Formula; System; Theory; Shortest Sb-O distance [Å]
gaseous SbO(OH)2⁺; singlet, rearranged, cation of: dihydroxooxoantimony; ωB97X-D3(BJ); 1.871